First-principles data

Si(111), with one H on each top Si atom, etch step (*Si)SiF3 + H2O(g) → *SiH + SiF3(OH)(g) (H2O breaking the last Si-Si back bond), 1.15 nm² cell | r2SCAN+rVV10 | ΔZPE of activation from the adsorbed state: -0.11 eV | zero-point correction to the apparent activation barrier, measured from the separated reactants: -0.06 eV | ZPE correction to the adsorption energy before reaction: 0.05 eV | zero-point vibrational energy correction to the overall reaction energy, separated reactants to separated products: -0.01 eV
α-cristobalite SiO2(101) with 4.9 single silanols per nm², reaction O-H* + Si(nPr)(OMe)3 → O-Si(OMe)3* + C3H8 (first ligand exchange), 1.63 nm² cell | r2SCAN+rVV10 | zero-point vibrational energy (ZPVE) correction to the barrier height, measured from the adsorbed state: -0.11 eV | ΔZPE of the transition state relative to the separated reactants: -0.11 eV | ZPE correction to the adsorption energy of the unreacted adsorbed state: 0.00 eV | zero-point vibrational energy (ZPVE) correction to the reaction energy between separated reactants and separated products: 0.02 eV